First-principles data

ZrScMg in #129, neutral antisite scandium on the zirconium sublattice, 24-atom cell by LDA => near-Fermi-level density of states (DOS, window half-width ≈ 0.4 eV) 1.025 states/eV per atom